With r²SCAN+rVV10, we obtain for Cd2TeS (R3m) a volume of 30 Å³ per atom.

With r2SCAN, we obtain for Ir3Si2 (P-3m1) a calculated density of 14.89 g/cm3, an energy relative to the most stable decomposition products of -66 meV per atom, an energy of cohesion of 6.82 eV/atom and a DOS at E_F of 0.20 per eV per atom. Measurements on Ir3Si2 (hexagonal, P63/mmc) find a density of 15.22 g/cm³.

With r2SCAN, we obtain for NiPt2 (R-3m) a calculated density of 17.54 g/cm3, an energy relative to the most stable decomposition products of 11 meV per atom, an energy of cohesion of 5.46 eV/atom and a DOS at E_F of 0.49 per eV per atom.

With r²SCAN+rVV10, we obtain for BeGa2Te4 (I-4) a total magnetic moment per atom of 0.0 μ_B/atom.

Calculations on AgAu2Sc2InO6 (C2/m) with G₀W₀@r²SCAN (with r²SCAN's spin-orbit coupling added) yield a theoretical spin-orbit-corrected G0W0 minimum direct gap of 3.11 eV and a theoretical offset of the smallest direct gap above the band gap in G0W0 with SOC of 0.11 eV.

With r²SCAN+rVV10, we obtain for NaAgNi2V2O8 (P21/m) a calculated density of 4.57 g/cm3, an energy relative to the most stable decomposition products of 74 meV per atom and an energy of cohesion of 5.22 eV/atom.

With r2SCAN, we obtain for W3Tc (Cmmm) a theoretical energy gap of 0.0 eV.

With HSE06, we obtain for Be2SiC2 (P42/nmc) a total magnetic moment per atom of 0.0 μ_B/atom.